- 2H-WSe₂ (P6₃/mmc, #194), substitutional N on the Se site, 2H polytype, at the measured lattice, charge -1: DFT (r2SCAN) (remark: such values missed their lab check, which had only other elements) W 4f core-electron binding energy shift ΔCEBE referenced to defect-free bulk (initial-state model, mean of 3 atoms at a distance of 2.0 Å from the defect centre) -0.32 eV, defect-induced change in the 3d binding energy of one selenium atom 2.9 Å from the center of the defect (initial-state model, relative to the perfect crystal) -0.49 eV, Se 3d core-electron binding energy shift ΔCEBE referenced to defect-free bulk (initial-state model, mean of 6 atoms at a distance of 3.3 Å from the defect centre) -0.43 eV, W 4f core-electron binding energy shift ΔCEBE referenced to defect-free bulk (initial-state model, mean of 3 atoms at a distance of 3.9 Å from the defect centre) -0.33 eV, Se 3d core-electron binding energy shift ΔCEBE referenced to defect-free bulk (initial-state model, mean of 3 atoms at a distance of 4.2 Å from the defect centre) -0.38 eV